Calculated properties

With r²SCAN on r²SCAN+rVV10 geometries, we obtain for Al impurity replacing Hf at the 180° DW on (010) in the polar o-phase (Pca2_1) of HfO2 (polar layers in register with the tetragonal pattern kept, -1% biaxial strain normal to the polar axis, -1 charge state, defect at non-polar parent-cell coordinates (0, 0, 0), one defect per 53 Å² wall area, wall motion without O leaving its cation tetrahedron) (remark: not checked against measurements; the wall slides freely from some places; uncorrected for its images' field, which can attract the wall) a highest overall energy barrier for domain-wall motion past the defect in the easier direction of 0.472 eV and a ΔE_barrier for the DW to pass the defect, overall, harder direction of 0.472 eV.

With LDA on r²SCAN+rVV10 geometries, we obtain for a vacancy of O at the head-to-tail 90° domain wall on (011) in polar orthorhombic (Pca21) Hf0.5Zr0.5O2 (a twin that exchanges b and c, by the operation (a,c,b), cations ordered in planes that alternate along a, charge 0, defect at (0.25, 0.75, 0.75) of the non-polar parent's cell, 3-fold O site, one defect per 75 Å² of wall, wall moving with oxygen staying in its cation tetrahedron) (remark: not checked against measurements; the wall slides freely from some places) a highest overall energy barrier for domain-wall motion past the defect in the easier direction of 0.345 eV and a ΔE_barrier for the DW to pass the defect, overall, harder direction of 0.347 eV.